strontium stannate/lead hafnate grown on Sr$_{0.5}$Pb$_{0.5}$Hf$_{0.5}$Sn$_{0.5}$O$_3$(001) / a dielectric-dependent hybrid with spin–orbit coupling / valence-band edge of SrSnO$_3$ above that of PbHfO$_3$: -1.382 eV / calculated bandgap of SrSnO$_3$: 4.143 eV / calculated bandgap of PbHfO$_3$: 3.565 eV
gallium arsenide/ZnS$_{1-x}$Se$_x$ (x = 0.75) grown on GaAs(110) / HSE06 with spin–orbit coupling / valence-band edge of GaAs above that of ZnS$_{0.25}$Se$_{0.75}$: 1.022 eV / calculated bandgap of GaAs: 1.304 eV / calculated bandgap of ZnS$_{0.25}$Se$_{0.75}$: 2.367 eV
β-Ga$_2$O$_3$/β-(In$_x$Ga$_{1-x}$)$_2$O$_3$ (x = 0.125) grown on β-Ga$_2$O$_3$(−201) / a dielectric-dependent hybrid with spin–orbit coupling (remark: this method failed a lab check: barrier for holes) / valence-band edge of β-Ga$_2$O$_3$ above that of β-In$_{0.25}$Ga$_{1.75}$O$_3$: -0.145 eV
BaTi$_x$Ge$_{1-x}$O$_3$ (x = 0.5)/Ba$_x$Sr$_{1-x}$TiO$_3$ (x = 0.5) grown on BaTi$_{0.5}$Ge$_{0.5}$O$_3$(001) / a dielectric-dependent hybrid with spin–orbit coupling / valence-band edge of BaTi$_{0.5}$Ge$_{0.5}$O$_3$ above that of Ba$_{0.5}$Sr$_{0.5}$TiO$_3$: -0.127 eV / calculated bandgap of BaTi$_{0.5}$Ge$_{0.5}$O$_3$: 4.279 eV / calculated bandgap of Ba$_{0.5}$Sr$_{0.5}$TiO$_3$: 3.278 eV
β-(Al$_x$Ga$_{1-x}$)$_2$O$_3$ (x = 0.375)/β-(Al$_x$Ga$_{1-x}$)$_2$O$_3$ (x = 0.625) grown on β-Ga$_2$O$_3$(010) / a dielectric-dependent hybrid with spin–orbit coupling (remark: this method failed a lab check: barrier for holes) / valence-band edge of β-Al$_{0.75}$Ga$_{1.25}$O$_3$ above that of β-Al$_{1.25}$Ga$_{0.75}$O$_3$: 0.069 eV
β-Al0.75In0.5Ga0.75O3/β-Al0.5Ga1.5O3 on β-Ga2O3(010) / a dielectric-dependent hybrid with spin–orbit coupling (remark: this method failed a lab check: barrier for holes) / valence-band edge of β-Al$_{0.75}$In$_{0.5}$Ga$_{0.75}$O$_3$ above that of β-Al$_{0.5}$Ga$_{1.5}$O$_3$: -0.025 eV
Ba$_x$Pb$_{1-x}$HfO$_3$ (x = 0.5)/strontium stannate grown on SrSnO$_3$(001) / a dielectric-dependent hybrid with spin–orbit coupling / valence-band edge of Ba$_{0.5}$Pb$_{0.5}$HfO$_3$ above that of SrSnO$_3$: 1.079 eV / calculated bandgap of Ba$_{0.5}$Pb$_{0.5}$HfO$_3$: 3.984 eV / calculated bandgap of SrSnO$_3$: 4.281 eV
SrSn$_x$Ti$_{1-x}$O$_3$ (x = 0.25)/NaTa$_x$Sb$_{1-x}$O$_3$ (x = 0.75) grown on SrSn$_{0.25}$Ti$_{0.75}$O$_3$(001) / a dielectric-dependent hybrid with spin–orbit coupling / valence-band edge of SrSn$_{0.25}$Ti$_{0.75}$O$_3$ above that of NaTa$_{0.75}$Sb$_{0.25}$O$_3$: 0.514 eV / calculated bandgap of SrSn$_{0.25}$Ti$_{0.75}$O$_3$: 3.762 eV / calculated bandgap of NaTa$_{0.75}$Sb$_{0.25}$O$_3$: 4.503 eV
Sr0.5Ca0.5SnO3/Ba0.5Sr0.5GeO3 on SrTiO3(001) / a dielectric-dependent hybrid with spin–orbit coupling / valence-band edge of Sr$_{0.5}$Ca$_{0.5}$SnO$_3$ above that of Ba$_{0.5}$Sr$_{0.5}$GeO$_3$: -0.877 eV / calculated bandgap of Sr$_{0.5}$Ca$_{0.5}$SnO$_3$: 4.999 eV / calculated bandgap of Ba$_{0.5}$Sr$_{0.5}$GeO$_3$: 1.416 eV
K$_x$Na$_{1-x}$TaO$_3$ (x = 0.5)/K$_x$Ag$_{1-x}$NbO$_3$ (x = 0.5) grown on K$_{0.5}$Ag$_{0.5}$NbO$_3$(001) / a dielectric-dependent hybrid with spin–orbit coupling / valence-band edge of K$_{0.5}$Na$_{0.5}$TaO$_3$ above that of K$_{0.5}$Ag$_{0.5}$NbO$_3$: -0.472 eV / calculated bandgap of K$_{0.5}$Na$_{0.5}$TaO$_3$: 3.910 eV / calculated bandgap of K$_{0.5}$Ag$_{0.5}$NbO$_3$: 2.731 eV
AgNbO3/SrSn0.5Ti0.5O3 on AgNbO3(001) / a dielectric-dependent hybrid with spin–orbit coupling / valence-band edge of AgNbO$_3$ above that of SrSn$_{0.5}$Ti$_{0.5}$O$_3$: 1.103 eV / calculated bandgap of AgNbO$_3$: 2.263 eV / calculated bandgap of SrSn$_{0.5}$Ti$_{0.5}$O$_3$: 5.260 eV
silver antimonate/lanthanum gallate grown on LaGaO$_3$(001) / a dielectric-dependent hybrid with spin–orbit coupling / valence-band edge of AgSbO$_3$ above that of LaGaO$_3$: 0.796 eV / calculated bandgap of AgSbO$_3$: 1.029 eV / calculated bandgap of LaGaO$_3$: 5.822 eV
BaHf$_x$Ge$_{1-x}$O$_3$ (x = 0.75)/LaAl$_x$Y$_{1-x}$O$_3$ (x = 0.5) grown on BaHf$_{0.75}$Ge$_{0.25}$O$_3$(001) / a dielectric-dependent hybrid with spin–orbit coupling / valence-band edge of BaHf$_{0.75}$Ge$_{0.25}$O$_3$ above that of LaAl$_{0.5}$Y$_{0.5}$O$_3$: -0.373 eV / calculated bandgap of BaHf$_{0.75}$Ge$_{0.25}$O$_3$: 5.848 eV / calculated bandgap of LaAl$_{0.5}$Y$_{0.5}$O$_3$: 6.539 eV
β-Al$_{0.25}$In$_{0.25}$Ga$_{1.5}$O$_3$/β-Al$_x$In$_{1-x}$GaO$_3$ (x = 0.5) grown on β-Al$_{0.5}$In$_{0.5}$GaO$_3$(−201) / a dielectric-dependent hybrid with spin–orbit coupling (remark: this method failed a lab check: barrier for holes) / valence-band edge of β-Al$_{0.25}$In$_{0.25}$Ga$_{1.5}$O$_3$ above that of β-Al$_{0.5}$In$_{0.5}$GaO$_3$: -0.230 eV
β-(Al$_x$In$_{1-x}$)$_2$O$_3$ (x = 0.75)/β-Al$_x$In$_{1-x}$GaO$_3$ (x = 0.75) grown on β-Ga$_2$O$_3$(001) / a dielectric-dependent hybrid with spin–orbit coupling (remark: this method failed a lab check: barrier for holes) / valence-band edge of β-Al$_{1.5}$In$_{0.5}$O$_3$ above that of β-Al$_{0.75}$In$_{0.25}$GaO$_3$: -0.210 eV
Ba$_x$Pb$_{1-x}$TiO$_3$ (x = 0.5)/strontium titanate grown on SrTiO$_3$(001) / a dielectric-dependent hybrid with spin–orbit coupling / valence-band edge of Ba$_{0.5}$Pb$_{0.5}$TiO$_3$ above that of SrTiO$_3$: 0.791 eV / calculated bandgap of Ba$_{0.5}$Pb$_{0.5}$TiO$_3$: 2.465 eV / calculated bandgap of SrTiO$_3$: 3.447 eV
β-Ga$_2$O$_3$/β-Al$_x$In$_{1-x}$GaO$_3$ (x = 0.75) grown on β-Al$_{1.25}$In$_{0.5}$Ga$_{0.25}$O$_3$(−201) / a dielectric-dependent hybrid with spin–orbit coupling (remark: this method failed a lab check: barrier for holes) / valence-band edge of β-Ga$_2$O$_3$ above that of β-Al$_{0.75}$In$_{0.25}$GaO$_3$: -0.082 eV
LaAl0.25Y0.75O3/LaScO3 on LaScO3(001) / a dielectric-dependent hybrid with spin–orbit coupling / valence-band edge of LaAl$_{0.25}$Y$_{0.75}$O$_3$ above that of LaScO$_3$: 0.066 eV / calculated bandgap of LaAl$_{0.25}$Y$_{0.75}$O$_3$: 6.654 eV / calculated bandgap of LaScO$_3$: 6.168 eV
K$_{0.5}$Na$_{0.5}$Ta$_{0.75}$Nb$_{0.25}$O$_3$/potassium niobate grown on SrTiO$_3$(001) / a dielectric-dependent hybrid with spin–orbit coupling / valence-band edge of K$_{0.5}$Na$_{0.5}$Ta$_{0.75}$Nb$_{0.25}$O$_3$ above that of KNbO$_3$: -0.112 eV / calculated bandgap of K$_{0.5}$Na$_{0.5}$Ta$_{0.75}$Nb$_{0.25}$O$_3$: 3.713 eV / calculated bandgap of KNbO$_3$: 2.983 eV
yttrium scandate/Sr$_x$Ca$_{1-x}$ZrO$_3$ (x = 0.5) grown on YScO$_3$(001) / a dielectric-dependent hybrid with spin–orbit coupling / valence-band edge of YScO$_3$ above that of Sr$_{0.5}$Ca$_{0.5}$ZrO$_3$: 0.607 eV / calculated bandgap of YScO$_3$: 6.718 eV / calculated bandgap of Sr$_{0.5}$Ca$_{0.5}$ZrO$_3$: 5.894 eV
Ba$_x$Sr$_{1-x}$TiO$_3$ (x = 0.5)/Ba$_x$Ca$_{1-x}$HfO$_3$ (x = 0.5) grown on K$_{0.5}$Ag$_{0.5}$NbO$_3$(001) / a dielectric-dependent hybrid with spin–orbit coupling / valence-band edge of Ba$_{0.5}$Sr$_{0.5}$TiO$_3$ above that of Ba$_{0.5}$Ca$_{0.5}$HfO$_3$: 0.594 eV / calculated bandgap of Ba$_{0.5}$Sr$_{0.5}$TiO$_3$: 3.271 eV / calculated bandgap of Ba$_{0.5}$Ca$_{0.5}$HfO$_3$: 5.861 eV
β-Al$_{1.25}$In$_{0.5}$Ga$_{0.25}$O$_3$/β-Al$_{1.5}$In$_{0.25}$Ga$_{0.25}$O$_3$ grown on β-Ga$_2$O$_3$(001) / a dielectric-dependent hybrid with spin–orbit coupling (remark: this method failed a lab check: barrier for holes) / valence-band edge of β-Al$_{1.25}$In$_{0.5}$Ga$_{0.25}$O$_3$ above that of β-Al$_{1.5}$In$_{0.25}$Ga$_{0.25}$O$_3$: 0.146 eV
Zn$_{0.8125}$Cd$_{0.1875}$S$_{0.625}$Se$_{0.375}$/In$_{0.4375}$Al$_{0.5625}$As$_{0.375}$P$_{0.625}$ grown on Ge(110) / HSE06 with spin–orbit coupling / valence-band edge of Zn$_{0.8125}$Cd$_{0.1875}$S$_{0.625}$Se$_{0.375}$ above that of In$_{0.4375}$Al$_{0.5625}$As$_{0.375}$P$_{0.625}$: -0.766 eV / calculated bandgap of Zn$_{0.8125}$Cd$_{0.1875}$S$_{0.625}$Se$_{0.375}$: 2.413 eV / calculated bandgap of In$_{0.4375}$Al$_{0.5625}$As$_{0.375}$P$_{0.625}$: 1.868 eV
SrZr$_x$Ge$_{1-x}$O$_3$ (x = 0.75)/La$_x$Y$_{1-x}$ScO$_3$ (x = 0.5) grown on SrZr$_{0.75}$Ge$_{0.25}$O$_3$(001) / a dielectric-dependent hybrid with spin–orbit coupling / valence-band edge of SrZr$_{0.75}$Ge$_{0.25}$O$_3$ above that of La$_{0.5}$Y$_{0.5}$ScO$_3$: -0.437 eV / calculated bandgap of SrZr$_{0.75}$Ge$_{0.25}$O$_3$: 5.997 eV / calculated bandgap of La$_{0.5}$Y$_{0.5}$ScO$_3$: 6.233 eV